HSE06 on r²SCAN+rVV10 geometries gives zinc blende ZnO with Na on 8.33% of the cation sites and In on 8.33% of the cation sites (stress-free, one quasi-random Zn40Na4In4O48 cell) (remark: this method missed its lab check) a theoretical E_gap (counting any defect levels) of 1.93 eV.
rev-vdW-DF2 gives a 6-atom Co cluster on β-Si3N4(10-10) with 4.5 NH2 and 4.5 NH per nm² (not reacted with the substrate) (remark: the same calculation in r2SCAN+rVV10 missed its lab check; may include a change of the surface itself; an atom lies within the surface; the flat form isn't level) an energy difference between heaped or upright and flat-lying structures (former minus latter) of -1.47 eV.
rev-vdW-DF2 gives an ordered monolayer of the carboxylic acid C13H26O2 (R-COOH → RCOO* + H*, R = dodecyl, H* on a surface anion) on clean wz-ZnO(10-10) surface (2.98 × 10¹⁴ molecules/cm², 1 per cell) (remark: not checked against measurements) an energy of reaction per attached molecule starting from the unfunctionalised substrate and the gas (negative if downhill) of -3.20 eV and a grafting energy per unit area from the vapour onto the ungrafted surface (negative = favourable) of -9.5 eV/nm².
ωB97M-V/C-PCM//B3LYP-D4 predicts that aqueous Si-N bond rupture in the Si(OSiH3)(NH2)2-NHSiH3 cluster model of Si oxynitride with H2PO4⁻ as the etching species (3 additional explicit H₂O, etchant at 1 mol L⁻¹, associative reaction path) (remark: this method missed its lab check) has a Gibbs free energy of the product complex relative to the separated reactants at 25 °C of -20.0 kJ/mol.